{"formula": "CaPbSe2", "sg": "R-3m, No. 166", "xc": "r²SCAN", "electronic permittivity by r2SCAN": 7.76}